Simulation summary

formula & symmetry & system & theory & mean distance to the closest neighbouring atom [Å] & film thickness measured between the outermost atomic centers [Å] & separation of the closest pair of atoms [Å] \\
\hline
LaAuAl & Imm2 & (100) surface, 4.6 Å film & DFT-r2SCAN & 2.783 & 2.632 & 2.607 \\